At the r2SCAN+U level, Fe₇Zn₂O₁₂ [I4₁/amd] shows a band gap pressure coefficient of -20.9 meV/GPa, a theoretical band gap volume deformation potential of 3.81 eV, a theoretical dE_g^dir/d ln V of 2.00 eV, a slope of ln(magnetic moment) vs. ln(volume) of 0.06 and an incompressibility K of 183 GPa.